Computed values

[r²SCAN] Co7Cu (Imm2): lattice constant a = 2.470 Å, cell length b = 16.19 Å, lattice constant c = 4.313 Å, crystallographic density Dx = 9.168 g/cm^3, ⟨dNN⟩ = 2.436 Å, minimum nearest-neighbour distance = 2.422 Å
[PBEsol] In₂CrAlO₆ (R3): lattice constant a = 5.202 Å, lattice constant c = 13.49 Å, crystallographic density Dx = 6.373 g/cm^3, ⟨dNN⟩ = 1.966 Å, average distance between In and its 6 nearest neighbours = 2.197 Å
[r²SCAN] ordered CaHf₀.₅Zr₀.₅Sb₂ (P2/m), Se at the Sb position (Se_Sb) (next to 3 Ca, 1 Hf and 2 Zr), 1 in 16: lattice constant a = 7.278 Å, cell length b = 4.200 Å, lattice constant c = 7.664 Å, mean distance between the dopant and its 6 nearest neighbours = 2.996 Å, change in average atomic volume = -1.307 %
[r²SCAN] CdS (R3m), Se substituting for S (site 3 of 3), 1 in 12: lattice constant a = 4.176 Å, lattice constant c = 30.59 Å, mean distance between the dopant and its 4 nearest neighbours = 2.632 Å, change in average atomic volume = 1.089 %
[r²SCAN] Ti₃AlO (Cmcm): lattice constant a = 3.021 Å, cell length b = 10.68 Å, lattice constant c = 8.493 Å, crystallographic density Dx = 4.523 g/cm^3, ⟨dNN⟩ = 2.209 Å, minimum nearest-neighbour distance = 2.071 Å
[r²SCAN] In₅GaP₆ (C2): lattice constant a = 13.03 Å, cell length b = 5.828 Å, lattice constant c = 8.248 Å
[r²SCAN] L12 Pt₃In, Ti at the In position (Ti_In), 1 in 8: lattice constant a = 4.002 Å, mean distance between the dopant and its 12 nearest neighbours = 2.771 Å, change in average atomic volume = -0.904 %
[r²SCAN] Mg6Ga2N (Fm-3m): lattice constant a = 8.577 Å, crystallographic density Dx = 3.151 g/cm^3, ⟨dNN⟩ = 2.317 Å, minimum nearest-neighbour distance = 2.113 Å
[r²SCAN] AuPd₂InSn₂ (P3̄m1): lattice constant a = 4.548 Å, lattice constant c = 6.764 Å, crystallographic density Dx = 10.45 g/cm^3, ⟨dNN⟩ = 2.797 Å, minimum nearest-neighbour distance = 2.731 Å
[r²SCAN] Al₃P₂As (P3m1), Si at the As position (Si_As), 1 in 4: lattice constant a = 3.901 Å, lattice constant c = 9.688 Å, mean distance between the dopant and its 4 nearest neighbours = 2.437 Å, change in average atomic volume = 0.154 %
[r²SCAN] Pt₅ZnAs (P4/mmm), P at the As position (P_As), 1 in 4: lattice constant a = 3.919 Å, lattice constant c = 7.063 Å, mean distance between the dopant and its 8 nearest neighbours = 2.455 Å, change in average atomic volume = -1.077 %
[r²SCAN] C54 TiSi2 (Fddd), Li substituting for Ti, 25% Li: lattice constant a = 4.724 Å, cell length b = 8.276 Å, lattice constant c = 8.653 Å, mean distance between the dopant and its 10 nearest neighbours = 2.729 Å, change in average atomic volume = 0.937 %